hybrid DFT (HSE06) run on Hf1 Li1 (P4/nmm) finished: volume per atom = 21.4 Å3/atom
MACE-MPA-0 (machine-learned potential) run on Ba3SrSn2S8 (C2) finished: ΔEf = -1.42 eV per atom
AM05 run on Cu1 Nb3 (Pm3̄n) finished: volume per atom = 16.1 Å3/atom
DFT (r2SCAN) run on Zr2PtAl3 (P3m1), on the lattice of Ti2PtAl3 finished: average nearest-neighbour interatomic distance = 2.666 Å, Zr-site bond length averaged over the 12 nearest neighbours = 2.960 Å
DFT (PBEsol) run on C1 N3 Zr4 (R3̄m), +4.5% [0001]/[11̄00] shear strain finished: calculated band-gap energy = 0.00 eV
HSE12s+SOC run on orthorhombic copper monotelluride, ε_biax = +1.5% in the (001) plane finished: calculated band-gap energy = 0.00 eV
rVV10 run on Pt1 S6 W1 Zr1 (P3m1) finished: bulk modulus K = 47 GPa
WC run on BaSrAuAg (F-43m) finished: lowest optical phonon frequency at Γ (imaginary shown as negative) = 58.84 cm-1
DFT (r2SCAN) run on Ga5 In2 N7 (I4̄m2) finished: electron effective mass m* = 0.12 m0
hybrid DFT (HSE06) run on RuAuF6 (R-3) (remark: not the ground state) finished: maximum spin magnetic moment on a single atom = 1.880 μB
DFT (LDA) run on Al2 F9 Sc1 (P3̄m1) finished: ΔEf = -3.90 eV per atom
DFT (LDA) run on K1 S2 Sc1 (R3̄m) finished: ΔEf = -2.07 eV per atom
mBEEF run on Mn4 Sc1 Ti1 (F4̄3m), ε_biax = -3% in the (111) plane (remark: doubtful) finished: total magnetic moment per atom = 0.49 Bohr magnetons per atom
PET-OMat-S+D3(BJ) (machine-learned potential) run on InGa2PAs2 (I-4m2) finished: volume per atom = 23.7 Å3/atom
r2SCAN+rVV10 run on Fe4 Sc1 Ti1 (F4̄3m) (remark: doubtful) finished: total magnetic moment per atom = 1.13 Bohr magnetons per atom
DFT (LDA) run on Bi1 La1 Na2 Te4 (P2/m) finished: volume per atom = 31.5 Å3/atom